Crystal	Space group	Case	Theory	Result
C20H28Cl2O4	P21/c	-	r²SCAN+D3(BJ)	lowest Γ-point phonon frequency excluding acoustic modes (imaginary reported as negative) 19.88 1/cm; average high-frequency dielectric constant 2.547; mean long-wavelength refractive index 1.596
CaRhFeAsP	Imm2	+2.25% shear deformation between [010] and [001]	MS2	density of states N(E) averaged over approximately EF ± 0.2 eV 0.400 states/eV per atom
AlGaNAs	Pmm2	Pmm2 order with 22% unlike pairs	PET-OMAD-S (machine-learned potential)	ΔE relative to the Pmm2 ordered structure (44% unlike pairs) 1.885 meV atom⁻¹
Sc2AsSb	R-3m	-	revTPSS	density of states N(E) averaged over approximately EF ± 0.2 eV 0.184 states/eV per atom; mean Fermi velocity ⟨vF⟩ 6.648 10⁵ m/s